Calculated properties

Within HSE06-D3(BJ)//r²SCAN+rVV10, the reaction O-H* + SiMe3(NEt2) → O-SiMe3* + HNEt2 (SiMe3(NEt2) = (diethylamino)trimethylsilane) on methylated amorphous SiO2 with 2.8 Si-CH3/nm² and 1.4 OH/nm² (model of SiOCH) (1.45 nm² cell) (remark: not checked against measurements; one patch of a glass that a learned potential made; the slab may have a lower form) is found to have a reaction energy from the separated reactants to the adsorbed products of -1.59 eV, a reaction energy from the separated reactants to the separated products of -1.11 eV and a gaseous product desorption energy of 0.47 eV.
Within r2SCAN meta-GGA, an O atom (bonded to 1 In and 2 Ga; 3.35 Å from the defect) at interstitial H (charge -1; as a hydroxyl; nearest metals Ga at 2.5 Å, Ga at 2.7 Å, In at 2.7 Å, Ga at 3.3 Å and Zn at 3.3 Å) in low-density amorphous structure of InGaZnO4 at 5.24 grams per cubic centimetre (remark: not checked against measurements; a learned potential made the glass; metals trap two of the electrons, and in HSE06 such forms are almost never as stable as charge +1; includes a lasting rearrangement of the glass; without the cell's charged background, about 0.2 eV higher per unit of positive charge; with the core hole its sign may differ) is found to have an initial-state oxygen 1s core-electron binding energy minus its mean value in the film without defects of -0.03 eV and an O 1s BE shift (initial state only, same atom, defective minus pristine) of -0.56 eV.
The threading dislocation of pure edge character (Burgers vector a) in GaN [P6_3mc] (Burgers vector 1/3⟨11-20⟩, line along [0001], glide plane (1-100), core structure: 8 ring, dipole array with cores 18 Å apart) was studied in r2SCAN meta-GGA (remark: this method missed its lab check), where its relative core energy ΔE_core (vs the r2SCAN ground-state core) equals 0.115 eV/Å.
splitting of Si(CH3)2(OH)–OH (a cluster mimicking low-k organosilica) at the Si–O bond by HF and H3O⁺ acting together in water (3 further explicit waters, etchant at 1 mol/L, its parts already together, direct path with no adduct) was studied in r²SCAN-D4/SMD//B3LYP-D4 (remark: this method missed its lab check), where its Gibbs energy change ΔG for forming the prereaction complex from the separated reactants at 25 °C equals 11.0 kJ/mol, its G_rel of the TS (Si–F formation + Si–O scission + 3 H transfers, 25 °C, zero at isolated reactants) equals 56.4 kJ/mol and its Gibbs energy ΔG of the post-reactive complex relative to the reactants at infinite separation (25 °C) equals -13.8 kJ/mol.
Within PBE0-D3(BJ)/SMD//B3LYP-D4, B–O cleavage of [B(OH)3-OSiH3]⁻(aq) by OH⁻(aq) (borosilicate glass cluster model) (3 further explicit waters, etchant at 1 mol/L, dissociative path) (remark: this method missed its lab check; the change with temperature is unreliable; continuum solvation is poor at so high a charge) is found to have a log10(k_Eyring/s⁻¹) per bond at 80 °C with 1 mol/L etchant of 3.1.
A Ga-site vacancy (VGa) in GaP (charge -2, spin 1/2, about C3v symmetry, nucleus: Ga with 4 P at 2.36 to 2.39 Å, 2.36 Å from the atom with the most spin, mean of 3 alike) was studied in PBEsol on HSE06 geometries, where its spin-up minus spin-down electron count in the atom's Voronoi cell equals 0.012 electrons.
A Cl atom (bonded to Ti; accepting an H bond from O; one of 4 alike) of intact adsorbed TiCl4 on hydroxylated (0001) surface of α-Al2O3 with a bridging OH density of 15.3 nm⁻² (coverage 0.73 per nm²) was studied in PBEsol ΔSCF on r²SCAN+rVV10 geometries (remark: its lab check passed, but had no case like this), where its BE(Cl 2p3/2) relative to E_vac of the surface prior to adsorption (single-line experimental calibration) equals 201.93 eV.
Ca interstitial migration in beta-Si3N4 (path: the lowest for long-range travel along one line, charge +2) was studied in HSE06 hybrid DFT (remark: not checked against measurements), where its lowest principal value of the elastic dipole difference, saddle point minus orientation-averaged ground state (positive = expansive) equals -0.1 eV, its second-largest eigenvalue of the migration dipole tensor P_sad − ⟨Pgs⟩, ground state averaged over its orientations, positive sign for dilation equals 1.2 eV and its ΔP_max, largest principal elastic dipole of the transition state after subtracting the orientation-averaged ground-state dipole (positive for dilatation of the crystal) equals 1.2 eV.
H_i in a-In-Zn-O (In:Zn = 1:3) (mean over O sites bonded to 1 In + 3 Zn) was studied in r2SCAN meta-GGA (remark: a learned potential made the glass; not checked against measurements), where its energy offset from the mean O site, q = +1 equals 0.03 eV.
An O atom (bonded to 1 In and 2 Ga; 2.72 Å from the defect) at an O vacancy holding two H (charge +2; as one H on metal and a hydroxyl; the missing O was bonded to 4 Ga; nearest metals Ga at 1.8 Å, Ga at 2.0 Å, Ga at 2.2 Å, Ga at 2.2 Å and Ga at 3.3 Å) in amorphous In-Ga mixed oxide with a molar In-to-Ga ratio of 1:2 was studied in r2SCAN meta-GGA (remark: such values missed their lab check; a learned potential made the glass), where its nuclear quadrupole coupling constant C_Q of ¹⁷O equals 4.88 MHz and its electric field gradient asymmetry parameter equals 0.59.
Within r²SCAN + transition-state theory with r²SCAN vibrations, an Al-site vacancy (VAl) in ReAl6 [Cmcm] (remark: this method missed its lab check on diffusion in compounds) is found to have a log₁₀ of the defect's own diffusivity parallel to b (cm²/s, not multiplied by defect concentration) at 300 °C of -7.9.
Within r²SCAN+rVV10//rev-vdW-DF2, AlF* dissociation to Al* and F* on the Ir(111) surface (remark: this method puts whole depositions too far uphill) is found to have a reaction energy at infinite separation of the adsorbed species of 2.42 eV.
gaseous GaF3(CO) was studied in PBE0-D3(BJ), where its dipole moment equals 3.34 D, its HOMO level equals -11.19 eV, its calculated E_gap (HOMO-LUMO) equals 8.38 eV, its E_ZPE equals 35.2 kJ/mol, its S°(298 K) equals 363 J/(mol K) and its harmonic wavenumber of the strongest infrared band equals 726 cm-1.
Within HSE06 hybrid DFT, the vacancy–vacancy complex (VO–VHf) in ordered Hf0.5Zr0.5O2 [Pc] (polar orthorhombic phase, Hf and Zr in alternate (001) planes, charge -1, spin 1/2, on the O site with 2 Hf and 1 Zr at a mean 2.11 Å, about C1 symmetry, nucleus: O with 2 Zr at 2.04 to 2.15 Å and 1 Hf at 2.07 Å, 2.72 Å from the atom with the most spin) (remark: this charge is never the stable one) is found to have a smallest-magnitude principal value of the ¹⁷O hyperfine tensor of -0.76 MHz, an oxygen-17 hyperfine interaction tensor eigenvalue with the middle absolute value of -1.20 MHz, an oxygen-17 hyperfine interaction tensor eigenvalue farthest from zero of -9.20 MHz and an A_iso^core(¹⁷O) of 2.09 MHz.
Tc substituting for Si (TcSi) in 4H-SiC [P6_3mc] (on the hexagonal site of Si, net spin 1 μB at charge 0 and 0 μB at charge -1) was studied in r2SCAN meta-GGA (remark: this method missed its lab check), where its E(0/1-) - E_VBM equals 2.04 eV and its E_CBM - E(0/1-) equals 0.57 eV.
Within B2GP-PLYP-D3(BJ)//ωB97X-D3(BJ), dissociative ionization of gaseous Fe(NO)2 by electron impact to give Fe(NO) + NO⁺ + 2 e⁻ (remark: not checked against measurements; a ground state's spin is unsure) is found to have a thermochemical threshold Eth(0 K) of 11.49 eV.
the TiF2Cl⁻ + Cl dissociation channel of electron attachment to an isolated TiF2Cl2 molecule was studied in B2GP-PLYP-D3(BJ)//ωB97X-D3(BJ) (remark: not checked against measurements; a ground state's spin is unsure), where its thermochemical threshold Eth(0 K) equals 2.62 eV.
The reaction Hf* + 4 F* + 2 SiBr4(g) → HfF2Br2(g) + 2 SiFBr3(g) at the added Hf atom (originally bonded to 6 F) on HfF4(100) with one added HfF4 unit (1.52 nm² cell) was studied in RPBE//r²SCAN+rVV10 (remark: r2SCAN+rVV10 missed its lab check on which materials etch), where its overall reaction energy per removed atom equals -0.59 eV.
Within r²SCAN+rVV10//rev-vdW-DF2, H2O* on Al/Co-terminated CoAl(110) (remark: the same calculation in rev-vdW-DF2 missed its lab check on binding energies; the slab's lower magnetic state isn't used) is found to have a ΔG_ads (harmonic approximation, 200 °C, 10 Pa) of 0.58 eV, a ΔG_ads (harmonic approximation, 300 °C, 10 Pa) of 0.79 eV and a ΔG_ads (harmonic approximation, 400 °C, 10 Pa) of 0.99 eV.
Within r2SCAN meta-GGA, Mo on Zr's site in ZrO2 [Pca21] is found to have a d_min(Mo–O), q = -1 of 2.07 Å, a magnitude of the Mo displacement from its lattice site for defect charge -1 of 0.26 Å, a d_min(Mo–O), q = -2 of 2.08 Å, a magnitude of the Mo displacement from its lattice site for defect charge -2 of 0.47 Å, a d_min(Mo–O), q = -3 of 2.07 Å and a magnitude of the Mo displacement from its lattice site for defect charge -3 of 0.65 Å.
Within r2SCAN meta-GGA, a free-standing (110) slab, 0.76 nm thick, of Cu [Fm-3m] (6 atomic layers, with 5.5 O atoms/nm² adsorbed in an ordered layer on the top face, 300 K, current along [1-10], by projection on atomic spheres) is found to have a ballistic conductance projected onto layer 6 from the top, normalized to the total of 15.1 %.
Within rev-vdW-DF2, the dissociation of adsorbed SiH into adsorbed H and adsorbed Si on the Si-terminated TaSi2(10-12) surface is found to have a dTS(Si-H), breaking bond of 1.61 Å, a ν_imag of the transition state (magnitude, slab frozen) of 335 cm-1, a net Bader charge of the adsorbate at the transition state of -0.21 e and an E_ZPE(TS) − E_ZPE(IS) of -0.06 eV.
a neutral C atom interacting with a neutral Zr atom in vacuum (lowest electronic state found, head-on collision, by centre-of-mass energy) was studied in scalar-relativistic r²SCAN (remark: not checked against measurements; r2SCAN's free Zr atom has a configuration that isn't the lowest in CCSD(T)), where its minimum interatomic separation R_min in a collision at 1 eV equals 1.334 Å, its minimum interatomic separation R_min in a collision at 3 eV equals 1.288 Å, its minimum interatomic separation R_min in a collision at 10 eV equals 1.181 Å, its minimum interatomic separation R_min in a collision at 30 eV equals 1.026 Å, its minimum interatomic separation R_min in a collision at 100 eV equals 0.813 Å and its minimum interatomic separation R_min in a collision at 300 eV equals 0.604 Å.
Within GGA-PBEsol, Sr-substituted polar orthorhombic Hf0.5Zr0.5O2 with Sr on 3.12% of cation sites and 1.56% of the O sites vacant to compensate it ((111) film at -1% biaxial strain, one quasi-random Zr16Hf15SrO63 cell, single domain, axis 1 the long one and 3 along the polarization as counted from fluorite) (remark: not checked against measurements) is found to have an elastic stiffness C11 of 382 GPa, an elastic stiffness C22 of 369 GPa, an elastic stiffness C33 of 362 GPa, an elastic stiffness C23 of 125 GPa, an elastic stiffness C13 of 124 GPa and an elastic stiffness C12 of 155 GPa.
Within RPBE//rev-vdW-DF2, the elementary step RuOF3* + * → RuOF2* + F* on Ru(0001) is found to have an activation energy (Ea) relative to the adsorbed reactant state of 0.45 eV.
Within harmonic transition-state theory on RPBE//rev-vdW-DF2, the reaction Mo(CH2CHCH2)Cp(CO)2* + H* → MoCp(CO)2* + CH3CHCH2* on Mo(110) (remark: only an estimate, as no saddle converged) is found to have a log10 of the forward reaction rate per site in s⁻¹ at unit coverages and 200 °C of -2.3, a log10 of the forward reaction rate per site in s⁻¹ at unit coverages and 300 °C of 0.6, a log10 of the forward reaction rate per site in s⁻¹ at unit coverages and 400 °C of 2.7 and a log10 of the reverse rate coefficient in s⁻¹ per surface site at 300 °C, for unit coverages of the reacting species of -8.4.
Within LAK + defect scattering theory, off-center C on the Al site in Al3Pt2 [P-3m1] (the 1a Al site) (remark: not checked against measurements) is found to have a Δρ0,avg/c in the dilute limit of 14.1 μΩ cm per at.%.
Within HSE06 on r²SCAN geometries, a Zn atom (bonded to 4 O at 1.92 to 2.10 Å) in amorphous In-Ga-Zn oxide (In:Ga:Zn = 1:1:2) (defect-free, quenched sample 5) (remark: such values missed their lab check; a learned potential made the glass) is found to have a zinc-67 quadrupolar coupling C_Q of 24.0 MHz.
An inhibitor layer of butylphosphonic acid (bound by BuPO3H2 → BuPO3H2*) on O-terminated TiN(111) with 1 ML O on the sites of the next N layer and H on 1/3 of the O atoms (1.62 nm² cell) was studied in optB88-vdW//r²SCAN+rVV10 (remark: r2SCAN+rVV10 missed its lab check on layers' densities and losses), where its stepwise reaction energy per added molecule for a coverage increase from 3.7 to 4.3 molecules/nm² equals -2.32 eV, its stepwise reaction energy per added molecule for a coverage increase from 4.3 to 4.9 molecules/nm² equals -1.47 eV and its stepwise reaction energy per added molecule for a coverage increase from 4.9 to 5.5 molecules/nm² equals -0.12 eV.
Ru substituting for Hf (RuHf) in monoclinic HfO2 (charge 0, spin 1, about C1 symmetry, nucleus: O with 1 Ru at 1.98 Å and 2 Hf at 2.12 to 2.17 Å, 1.98 Å from the atom with the most spin) was studied in DD-PBE0 on HSE06 geometries, where its isotropic hyperfine parameter a for ¹⁷O equals -2.49 MHz, its anisotropic ¹⁷O hyperfine coupling constant b (A∥ = a + 2b) equals -7.94 MHz, its ¹⁷O NQCC equals -4.81 MHz and its spin-up minus spin-down electron count in the atom's Voronoi cell equals 0.099 electrons.
Within LAK on r²SCAN+rVV10 geometries, 2H-MoSe2 (P63/mmc) substitutionally doped with niobium to 3.2×10²⁰ cm⁻³ (2% of the molybdenum sites) (bulk layered crystal, periodic array of neutral dopants, at the undoped r2SCAN+rVV10 lattice, no spin-orbit coupling) (remark: not checked against measurements) is found to have an rms hole–impurity matrix element times supercell volume at momentum transfer 0.44 Å⁻¹, 0.25 eV from the band edge of 110 eV Å³.
Within HISS, H interstitial in amorphous In-Ga-Zn-O (In:Ga:Zn = 5:1:6) (remark: a learned potential made the glass; not checked against measurements; some of its traps are shallow in r2SCAN, and may ionise in a larger cell) is found to have a sample-to-sample standard deviation of the ε(+1/-1) charge transition level, each charge state at its most stable site of 0.14 eV.